Calculated properties

Compound, Symmetry, System, Method, Remark, Result
rock-salt CaS, Fm-3m, +1.2% uniaxial strain along [001], PBE, -, "orientationally averaged effective hole mass (harmonic average) 0.501 m0; strain energy Es 1.150 meV per atom; σ (uniaxial, tension positive) 1.312 GPa"
RuCu, "P6̄m2, #187", -, optB88-vdW, -, average volume per atom 13.4 Å³/atom
OsSe₂, "P4₂/mnm, #136", -, r2SCAN, -, mass density 9.431 g/cm^3; mean nearest-neighbour (NN) spacing 2.448 angstrom; a-axis length 5.623 angstrom; unit-cell parameter c 3.878 angstrom; average distance from the Se site to its 3 nearest neighbors 2.462 angstrom
InGaBAs₃, "Imm2, #44", -, r2SCAN, doubtful: the gap is so narrow that the bands may be inverted, orientationally averaged effective hole mass (harmonic average) 0.094 m0